DFT results

Within r²SCAN+rVV10, LaPtAu intermetallic (space group Pnma) is found to have a shear modulus of 31 GPa and an E-modulus of 84 GPa.
Within DFT-r2SCAN, scandium gold antimonide (ScAuSb) (space group P63/mmc) is found to have a shear modulus of 28 GPa and an E-modulus of 76 GPa.
zinc platinum sulfide (Zn3PtS4) (space group Pm-3m) was studied in DFT-r2SCAN, where its shear modulus equals 57 GPa and its E-modulus equals 147 GPa.
WC-type chromium monocarbide was studied in DFT-PBE, where its shear modulus equals 245 GPa and its E-modulus equals 595 GPa.
La2Ir2In (space group P4/mbm) was studied in DFT-r2SCAN, where its shear modulus equals 30 GPa and its E-modulus equals 81 GPa.
Within DFT-r2SCAN, barium hexafluorozirconate (BaZrF6) (space group Cmme) is found to have a shear modulus of 27 GPa and an E-modulus of 71 GPa.
Within DFT-r2SCAN, tungsten palladium phosphide (WPdP8) (space group P-31c) is found to have a shear modulus of 110 GPa and an E-modulus of 266 GPa.
Within DFT-r2SCAN, barium lutetium nickel oxide (BaLu2NiO5) (space group Immm) is found to have a shear modulus of 80 GPa and an E-modulus of 205 GPa.
Within DFT-PBE, LuNbCS (space group R3m) is found to have a shear modulus of 116 GPa and an E-modulus of 279 GPa.
V2Ga5 intermetallic (space group P4/mbm) was studied in DFT-PBE, where its shear modulus equals 77 GPa and its E-modulus equals 189 GPa.
lanthanum iridium arsenide (LaIrAs) (space group I41md) was studied in DFT-r2SCAN, where its shear modulus equals 36 GPa and its E-modulus equals 97 GPa.
Within r²SCAN+rVV10, rubidium platinum telluride (Rb2Pt3Te4) (space group Fddd) is found to have a shear modulus of 8 GPa and an E-modulus of 22 GPa.
Within DFT-r2SCAN, CaCuSi (space group P63/mmc) is found to have a shear modulus of 33 GPa and an E-modulus of 86 GPa.
Within DFT-r2SCAN, yttrium tetraboride (YB4) (space group P4/mbm) (spin-unpolarized) is found to have a shear modulus of 149 GPa and an E-modulus of 352 GPa. When YB4 (P4/mbm) is measured, the Young's modulus is 350 GPa.
cesium silver lutetium chloride (Cs2AgLuCl6) (space group Fm-3m) was studied in DFT-r2SCAN, where its shear modulus equals 11 GPa and its E-modulus equals 29 GPa.
cobalt phosphosulfide (CoPS) (space group P21/c) (spin-unpolarized) was studied in DFT-r2SCAN, where its shear modulus equals 127 GPa and its E-modulus equals 299 GPa.
Within DFT-r2SCAN, sodium magnesium aluminum fluoride (NaMgAlF6) (space group Cm) is found to have a shear modulus of 46 GPa and an E-modulus of 114 GPa.
Within DFT-r2SCAN, elpasolite Na2LiAlH6 is found to have a shear modulus of 31.2 GPa and an E-modulus of 73 GPa.
Within DFT-r2SCAN, Heusler Au2HfIn is found to have a shear modulus of 26 GPa and an E-modulus of 74 GPa.
Within DFT-PBE, bismuth rhenium oxide (BiReO4) (space group Cmcm) is found to have a shear modulus of 63.7 GPa and an E-modulus of 165 GPa.
Hf2NiGa8 intermetallic (space group P4/mmm) was studied in DFT-r2SCAN, where its shear modulus equals 42.7 GPa and its E-modulus equals 114 GPa.
cadmium palladium fluoride (CdPdF4) (space group P21/c) was studied in DFT-r2SCAN, where its shear modulus equals 32 GPa and its E-modulus equals 87 GPa.
nickel(II) fluoride (NiF2) (space group P-31m) was studied in r²SCAN+rVV10, where its shear modulus equals 48.4 GPa and its E-modulus equals 129 GPa. Experimentally, NiF2 (P42/mnm) has a shear modulus of 45.9 GPa.
lithium lead lutetium oxide (LiPbLuO4) (space group Cc) was studied in DFT-r2SCAN, where its shear modulus equals 56 GPa and its E-modulus equals 142 GPa.
RhAuSnBi3 intermetallic (space group Cm) was studied in DFT-r2SCAN, where its shear modulus equals 19 GPa and its E-modulus equals 50 GPa.
Within DFT-r2SCAN, behierite (tantalum borate) is found to have a shear modulus of 171.4 GPa and an E-modulus of 432 GPa.
Within DFT-r2SCAN, elpasolite-type Cs2KAgF6 is found to have a shear modulus of 18 GPa and an E-modulus of 46 GPa.
Within r²SCAN+U, zirconium molybdate (ZrMo2O8) (space group P213) is found to have a shear modulus of 30.6 GPa and an E-modulus of 82 GPa.
Within DFT-r2SCAN, titanium copper silicide (TiCuSi) (space group Pnma) is found to have a shear modulus of 84 GPa and an E-modulus of 215 GPa.
Within r²SCAN+U, Li6NiCl8 (space group Fm-3m) is found to have a shear modulus of 20.7 GPa and an E-modulus of 51 GPa.
Within DFT-PBE, A15 Mo3Si (space group Pm-3n) is found to have a shear modulus of 129.1 GPa and an E-modulus of 330 GPa. When Mo3Si (Pm-3n) is measured, the Young's modulus is 294.2 GPa (293 K).
cesium yttrium zinc telluride (CsYZnTe3) (space group Cmcm) was studied in DFT-r2SCAN, where its shear modulus equals 12 GPa and its E-modulus equals 31 GPa.